Within r2SCAN and r2SCAN+rVV10, BaAg₂GeSe₂S₂ (space group C2) is found to have a refractive indices for light polarised (at θ = 50° from z and φ = 0° from x) of 2.434, a refractive indices for light polarised (along b) of 2.583 and a refractive indices for light polarised (along c) of 2.658.

Within r2SCAN meta-GGA, Ba₃YPtRuO₉ (space group C2/m) (T = 300 K) is found to have a lattice thermal conductivity within one 100 nm grain (a) of 1.7 W/(m K), a lattice thermal conductivity within one 100 nm grain (b) of 1.7 W/(m K) and a lattice thermal conductivity within one 100 nm grain (c) of 1.4 W/(m K).